Calculations on Pt3CuGe6 [R-3m] (+3% uniaxial strain along [0001], other dimensions held) with DFT-PBEsol yield an electronic density of states near the Fermi level (within about 0.2 eV) of 0.358 states/eV per atom, an E(ε) − E(0) of 9.891 meV per atom and a tension-positive uniaxial stress of 6.049 GPa.

Calculations on NbCu₃ [Fm3̄m, #225] with DFT-HSE06 yield an electronic density of states near the Fermi level (within about 0.2 eV) of 0.240 states/eV per atom and a ⟨v_F⟩ of 5.788 10⁵ m/s.

Calculations on Sn₄Se₅ [I4/m, #87] ([100]–[001] shear strain: +1.5%) with DFT-PBEsol yield an electronic density of states near the Fermi level (within about 0.2 eV) of 0.497 states/eV per atom, an E(ε) − E(0) of 0.186 meV per atom and a shear stress τ of 0.154 GPa.

Calculations on AlBiS [Cmc2₁, #36] (-3% (001) biaxial strain, out-of-plane dimension fixed) with DFT-PBEsol yield an electronic density of states near the Fermi level (within about 0.2 eV) of 0.125 states/eV per atom and an average in-plane normal stress (+ tensile, − compressive) of -3.521 GPa.

With DFT-PBEsol, we obtain for Y₂Cr₂B₃ [C2/m, #12] (constrained to the Y₂Cr₂C₃ lattice) an electronic density of states near the Fermi level (within about 0.2 eV) of 0.699 states/eV per atom.

Calculations on Al₂W₅ [R3̄m, #166] with optB88-vdW yield an electronic density of states near the Fermi level (within about 0.2 eV) of 0.767 states/eV per atom.

With DFT-PBEsol, we obtain for TaNbMn₂Cr₂ [Imm2, #44] an electronic density of states near the Fermi level (within about 0.2 eV) of 1.379 states/eV per atom, a spin polarization near the Fermi level of 11.02 % and a maximum site-projected spin moment of 0.733 μ_B.

With DFT (LDA), we obtain for VFeCoPt [Pmmm, #47] (remark: doubtful) an electronic density of states near the Fermi level (within about 0.2 eV) of 0.886 states/eV per atom, a ⟨v_F⟩ of 2.618 10⁵ m/s, a spin polarization near the Fermi level of -23.85 % and a maximum site-projected spin moment of 1.628 μ_B.

Calculations on VWB₄ [Pmmm, #47] (ε_[100] = +1%, uniaxial) with HISS+SOC yield an electronic density of states near the Fermi level (within about 0.2 eV) of 0.283 states/eV per atom, an E(ε) − E(0) of 1.602 meV per atom and a tension-positive uniaxial stress of 6.252 GPa.

Calculations on CoRuHf₃Si₄ [Cm, #8] with DFT-r2SCAN yield an electronic density of states near the Fermi level (within about 0.2 eV) of 0.503 states/eV per atom.

With LAK, we obtain for W₂B₃ [Imm2, #44] (under biaxial strain of +0.5% in the (100) plane) an electronic density of states near the Fermi level (within about 0.2 eV) of 0.250 states/eV per atom.

Calculations on ScHfN [P6̄m2, #187] (at 5 GPa) with DFT-r2SCAN yield an electronic density of states near the Fermi level (within about 0.2 eV) of 0.342 states/eV per atom.

With DFT-HSE06, we obtain for Ru₂CoAgAl₆ [Amm2, #38] (at 15 GPa) an electronic density of states near the Fermi level (within about 0.2 eV) of 0.255 states/eV per atom.

Calculations on Ta₂WMo₆ [C2/m, #12] with r2SCAN+SOC yield an electronic density of states near the Fermi level (within about 0.2 eV) of 0.455 states/eV per atom.

With DFT (LDA), we obtain for VIrCoGe [P4mm, #99] an electronic density of states near the Fermi level (within about 0.2 eV) of 1.361 states/eV per atom and a ⟨v_F⟩ of 1.916 10⁵ m/s.

Calculations on TaMoAsP [Imm2, #44] (ε_[100] = -0.75%, uniaxial) with MS-B86bl yield an electronic density of states near the Fermi level (within about 0.2 eV) of 0.377 states/eV per atom and a ⟨v_F⟩ of 4.852 10⁵ m/s.

Calculations on CeCu₂Pb₂ [I4/mmm, #139] with DFT (LDA) yield an electronic density of states near the Fermi level (within about 0.2 eV) of 2.656 states/eV per atom, a spin polarization near the Fermi level of 86.18 % and a maximum site-projected spin moment of 0.836 μ_B.

With v2-sregTM, we obtain for LiTiHf₂O₆ [I4/m, #87] an electronic density of states near the Fermi level (within about 0.2 eV) of 0.370 states/eV per atom.

With GAM, we obtain for Ti2V2SiGe [I4mm] (on the lattice of Hf2V2SiGe) an electronic density of states near the Fermi level (within about 0.2 eV) of 0.619 states/eV per atom.

Calculations on HfCuGa₂ [Cmcm, #63] (at 4 GPa) with DFT-PBEsol yield an electronic density of states near the Fermi level (within about 0.2 eV) of 0.460 states/eV per atom.

With DFT-HSE06, we obtain for BaZn₂Bi₂ [P3̄m1, #164] an electronic density of states near the Fermi level (within about 0.2 eV) of 0.040 states/eV per atom.

With OFR2, we obtain for Sc₂C (discandium carbide) [P3̄m1, #164] an electronic density of states near the Fermi level (within about 0.2 eV) of 0.807 states/eV per atom and a ⟨v_F⟩ of 2.120 10⁵ m/s.

With DFT (LDA), we obtain for CdSn₄Se₅ [I4/mmm, #139] an electronic density of states near the Fermi level (within about 0.2 eV) of 0.082 states/eV per atom.

With DFT-PBEsol, we obtain for ZrTiPd2Si4 [Pm] (-1.5% biaxial strain in the (001) plane) an electronic density of states near the Fermi level (within about 0.2 eV) of 0.434 states/eV per atom, an E(ε) − E(0) of 4.031 meV per atom and an average in-plane normal stress (+ tensile, − compressive) of -2.790 GPa.